crystal	space group	method	density of states at the Fermi level [per eV per atom]
Ca2CdO6Os	R3	r2SCAN	0.32